Simulation summary

Formula; Space group; System; Theory; Remark; Result; lab value
Zn₂P₂Se₆ (zinc phosphorus triselenide); No. 12; -; HSE06+D3; -; magnetization M 0.00 μ_B/atom; -
Pt₈Sr₈PoTe₇O₄₈; No. 149; -; r2SCANh; -; formation energy per atom -1.53 eV/atom; -
GaGeSe; No. 166; -; r2SCANh; -; V/N 24.8 Å3/atom; -
Fe₄NiCdO₈; No. 160; -; r2SCAN+U; -; "density ρ 5.53 g/cc; decomposition energy (negative if stable) 45 meV atom⁻¹"; Cd0.5Ni0.5Fe2O4 (alloy, spinel, Fd-3m): density 5.63 g/cm³ (ceramic, 298 K, X-ray density, X-ray diffraction)
Mg3Ag7In2; I4/mmm; (100) surface; RPBE; -; RPBE adsorption energy of H 0.26 eV; -
CuPt₂Ti; No. 139; -; r2SCAN+rVV10; -; magnetization M 0.00 μ_B/atom; -
BaIn2Sb4; P21/c; -; DFT-HSE06; -; calculated E_gap 0.85 eV; BaIn2Sb4 (Pnma): band gap 0.1 eV (approximate)
Fe₄Zr₄Ge₇; No. 139; -; DFT-r2SCAN; -; V/N 15.7 Å3/atom; -
colquiriite lithium calcium aluminum fluoride; -; -; DFT-r2SCAN; -; "density ρ 3.00 g/cc; decomposition energy (negative if stable) -18 meV atom⁻¹; cohesive energy 5.26 eV/atom"; density 2.95 g/cm³ (colquiriite, calculated from X-ray cell)
Li2CaSn4; I4/mmm; -; DFT-r2SCAN; -; formation energy per atom -0.37 eV/atom; -
Ni₃Zr₃C; No. 227; (110)-oriented surface, spin polarization neglected; DFT-r2SCAN; -; surface energy per unit area 2.16 J/m²; -
IrNi₂La₂; No. 71; -; r2SCAN+rVV10; -; bulk elastic modulus 105 GPa; -
Hg4Zn8O11(OH); P1; no spin; DFT-r2SCAN; -; formation energy per atom -1.11 eV/atom; -
Th2Ni5B4; C2/m; (111) surface, no spin; DFT-r2SCAN; -; surface energy per unit area 2.02 J/m²; -
Ir₁₉La₅P₁₂; No. 189; -; DFT-r2SCAN; -; "density ρ 13.76 g/cc; decomposition energy (negative if stable) 42 meV atom⁻¹; cohesive energy 6.28 eV/atom; density of states at the Fermi level 0.40 per eV per atom"; -
chalcopyrite ZnGeP2; I-42d; -; DFT-r2SCAN; -; "density ρ 4.17 g/cc; decomposition energy (negative if stable) -40 meV atom⁻¹; cohesive energy 3.32 eV/atom"; density 4.04 g/cm³ (chalcopyrite, 298 K)
1T-PtSe2; P-3m1; (0001) surface; the study of adsorption in BEEF-vdW (on RPBE's structures); -; "BEEF-vdW error estimate for E_ads(O) 0.06 eV; σ(E_ads) of OOH from the BEEF-vdW ensemble 0.31 eV; BEEF-vdW ensemble uncertainty in the adsorption energy difference between O and OOH 0.26 eV"; -
ZrHf₄N₆; No. 63; (001)-oriented surface; the study of adsorption in HSE06 (starting from r2SCAN's structures); -; HSE06 adsorption energy of CO -0.743 eV; -
CaAl(HAsO₄)(AsO₄)·2H₂O; No. 4; (001)-oriented surface; r2SCAN+rVV10; -; surface energy per unit area 0.60 J/m²; -
Hf3Se2; P-3m1; -; DFT-r2SCAN; the magnetic order is undecided; magnetization M 0.13 μ_B/atom; -
Ag₄P₂S₇; No. 15; -; DFT-HSE06; -; calculated smallest direct gap 2.93 eV; -
SnZnTl₂Te₄; No. 121; (100)-oriented surface; r2SCAN+rVV10; -; surface energy per unit area 0.32 J/m²; -
Pd₂CoTe₂; No. 72; -; DFT-r2SCAN; the magnetic order is undecided; "highest magnetic moment on any atom 0.43 μ_B; μ_0M 0.00 T; spin polarization ratio at the Fermi energy (absolute value) 0.00 %; energy advantage of parallel spin alignment over the best alternative arrangement -1 meV per magnetic atom"; -
orthorhombic stannous tungstate; -; -; DFT-r2SCAN; -; magnetization M 0.00 μ_B/atom; -